Calculated properties

[VF4(OH)(H2O)]⁻(aq), octahedral, doublet
functional: ωB97M-V/SMD//B3LYP-D4 with no outer waters
E(HOMO): -9.982 eV
ε_LUMO (orbital may be diffuse): -0.461 eV
continuum solvation energy: -291.9 kJ/mol
dipole moment relative to the centre of mass: 6.16 D

uncharged aqueous species [MoO(HPO4)(H2O)4], distorted octahedral, singlet, ligand bound by 1 phosphoryl O, protonated at phosphoryl O; ligand, in any protonation state: phosphate
functional: ωB97M-V/SMD//B3LYP-D4 with no outer waters
E(HOMO): -7.845 eV
ε_LUMO (orbital may be diffuse): 0.538 eV
continuum solvation energy: -336.5 kJ/mol
net dipole moment: 25.97 D

uncharged aqueous species [MoO(H3SiO4)(OH)2(H2O)2], distorted octahedral, doublet, ligand bound by 1 O, protonated at O ×3; ligand, in any protonation state: silicate
functional: ωB97M-V/SMD//B3LYP-D4 with no outer waters
E(HOMO): -8.723 eV
ε_LUMO (orbital may be diffuse): 0.153 eV
continuum solvation energy: -185.3 kJ/mol
net dipole moment: 13.60 D